ScNi2B2C (I4/mmm) by vdW-DF3-opt2 => computed band gap 0.00 eV [observed: band gap 0 eV (a metal, no gap)]
Br2K3NaO (I4mm, no. 107) by MACE-MPA-0 (machine-learned potential) => V/N 30.5 Å3/atom
Ag2GeSn3Te6 (P-1, no. 2) by r2SCAN => density of states N(E) averaged over approximately E_F ± 0.4 eV 0.326 states/eV per atom
Pd2B (Pnnm), Mg substituting for Pd, 1 in 16 by PET-MAD-S 1.6 (machine-learned potential) => substitution energy 0.32 eV